r²SCAN predicts that Zr2Co2Ir2ZnIn (space group P-4m2) has a λ_dip (reflectance) of 410 nm and a reflectivity at the dip of 44 %.